Relaxed structures from a DFT study of the aqueous cleavage of the Si-N bond of Si(NHSiH3)2(NH2)-NH2 (a cluster model of silicon nitride) by H2F3⁻; 3 further explicit waters

They can include metastable forms and fragments. Learned potentials proposed many of the starting structures.

The products' complex (3 F, 20 H, 4 N, 3 O and 3 Si atoms, charge -1, singlet), relaxed in B3LYP-D4 in a continuum of water:
33
pbc="F F F"
N -0.386 1.224 -1.574
Si 1.065 1.28 -0.262
N 0.033 0.626 0.952
Si 0.442 0.31 2.6
N 2.096 0.361 -1.316
Si 3.796 0.098 -1.086
N -3.304 1.166 1
F -1.351 -1.272 -2.088
F 2.347 1.431 0.876
F 1.059 2.921 -0.47
O -0.878 -2.964 1.222
O -2.889 -1.441 0.029
O 0.726 -2.384 -1.023
H -0.1 1.633 -2.469
H -0.75 0.26 -1.782
H -0.904 0.331 0.686
H -0.779 -0.227 3.256
H 0.848 1.533 3.341
H 1.528 -0.69 2.765
H 1.768 0.173 -2.262
H 4.59 1.348 -0.968
H 4.079 -0.739 0.106
H 4.278 -0.632 -2.288
H -2.955 1.305 1.952
H -2.885 1.903 0.428
H -4.308 1.356 1.029
H -1.187 1.779 -1.259
H -0.205 -2.802 0.524
H -1.639 -2.417 0.917
H -3.021 -0.514 0.366
H -2.344 -1.349 -0.798
H -0.081 -2.001 -1.476
H 1.309 -1.607 -0.929

An intermediate (3 F, 20 H, 4 N, 3 O and 3 Si atoms, charge -1, singlet), relaxed in B3LYP-D4 in a continuum of water:
33
pbc="F F F"
N 1.394 0.027 0.193
Si -0.366 -0.569 0.202
N -0.981 -1.206 -1.275
Si -0.876 -2.846 -1.818
N -1.203 -0.437 1.713
Si -1.515 -1.761 2.798
N -0.864 1.24 -0.31
F 1.269 2.586 1.081
F 0.222 -2.129 0.649
F 0.209 1.902 -2.729
O 0.654 1.45 3.352
O 2.085 0.173 -2.59
O 1.595 3.681 -1.317
H 2.008 -0.579 0.744
H 1.76 0.027 -0.787
H -1.428 -0.568 -1.93
H -1.565 -3.807 -0.921
H -1.545 -2.898 -3.146
H 0.523 -3.315 -1.994
H -1.837 0.354 1.829
H -2.149 -2.931 2.14
H -0.284 -2.223 3.483
H -2.455 -1.247 3.828
H -0.447 1.937 0.326
H -1.878 1.381 -0.307
H -0.52 1.491 -1.27
H 1.491 1.009 0.554
H 0.925 1.953 2.539
H 0.075 0.757 2.986
H 1.782 -0.644 -3.012
H 1.089 3.048 -1.886
H 1.496 3.311 -0.406
H 1.337 0.833 -2.722

The reactants' complex (3 F, 20 H, 4 N, 3 O and 3 Si atoms, charge -1, singlet), relaxed in B3LYP-D4 in a continuum of water:
33
pbc="F F F"
N -0.247 -2.373 0.67
Si 0.166 -0.73 0.413
N -1.178 0.306 0.425
Si -1.536 1.55 1.579
N 1.388 -0.166 1.448
Si 2.096 -0.947 2.822
N 0.812 -0.682 -1.29
F 1.507 1.788 -1.771
F -2.617 0.57 -2.228
F -1.304 -1.096 -3.095
O 2.301 2.545 0.572
O -1.849 -3.311 -1.598
O -0.911 2.801 -2.137
H 0.493 -3.077 0.653
H -0.89 -2.577 1.436
H -1.807 0.282 -0.385
H -1.422 1.029 2.964
H -2.926 2.001 1.332
H -0.634 2.727 1.471
H 1.759 0.776 1.241
H 2.863 -2.164 2.447
H 1.065 -1.365 3.805
H 3.017 0.023 3.462
H 1.154 0.306 -1.524
H 0.086 -0.914 -2.001
H 1.596 -1.328 -1.439
H -2.009 -0.225 -2.665
H 1.994 2.303 -0.348
H 1.598 3.107 0.928
H -1.711 -2.563 -2.218
H -1.331 -3.041 -0.806
H -1.513 2.032 -2.164
H -0.01 2.413 -1.996

An intermediate (3 F, 20 H, 4 N, 3 O and 3 Si atoms, charge -1, singlet), relaxed in B3LYP-D4 in a continuum of water:
33
pbc="F F F"
N 1.218 -2.067 -0.739
Si 0.772 -0.634 0.162
N 0.611 -0.672 1.911
Si 1.941 -0.601 3.019
N 0.442 0.843 -0.688
Si 1.56 2.121 -0.963
N -1.137 -1.167 -0.027
F 2.44 -0.166 0.324
F -2.068 -0.698 -2.822
F -2.346 1.452 -2.1
O -0.9 1.86 2.371
O -2.898 1.269 0.502
O 0.513 -1.465 -3.445
H 0.636 -2.9 -0.659
H 2.197 -2.342 -0.684
H -0.213 -1.135 2.295
H 3.003 -1.612 2.771
H 1.387 -0.864 4.375
H 2.583 0.737 3.043
H -0.494 1.022 -1.05
H 2.123 2.707 0.283
H 0.818 3.204 -1.666
H 2.712 1.748 -1.827
H -1.422 -1.24 -1.014
H -1.776 -0.478 0.393
H -1.344 -2.07 0.409
H -2.214 0.376 -2.484
H -0.327 1.077 2.223
H -1.624 1.735 1.721
H -2.77 1.408 -0.468
H -3.845 1.382 0.665
H 0.83 -1.666 -2.527
H -0.407 -1.163 -3.302

An intermediate (3 F, 20 H, 4 N, 3 O and 3 Si atoms, charge -1, singlet), relaxed in B3LYP-D4 in a continuum of water:
33
pbc="F F F"
N 0.7 -0.07 -1.616
Si -0.563 -0.949 -0.378
N -1.826 -0.875 -1.578
Si -3.447 -1.423 -1.38
N -0.331 0.341 0.767
Si -0.988 0.42 2.354
N 0.521 -2.334 -0.287
F 0.216 3.816 -0.447
F -1.667 -1.721 0.734
F -0.275 2.533 -2.274
O 3.174 0.522 -0.015
O 2.509 -1.706 1.541
O 2.082 2.825 1.128
H 0.356 0.858 -1.915
H 1.62 0.087 -1.172
H -1.621 -0.452 -2.48
H -4.192 -0.729 -0.297
H -4.161 -1.143 -2.657
H -3.562 -2.884 -1.123
H 0.332 1.081 0.55
H -2.471 0.518 2.393
H -0.602 -0.72 3.231
H -0.445 1.657 2.985
H 0.089 -3.2 0.032
H 1.1 -2.544 -1.099
H -0.042 3.156 -1.388
H 0.866 -0.613 -2.468
H 2.983 -0.222 0.601
H 2.784 1.317 0.414
H 1.751 -1.955 0.931
H 2.086 -1.448 2.373
H 1.659 2.656 1.984
H 1.364 3.201 0.557
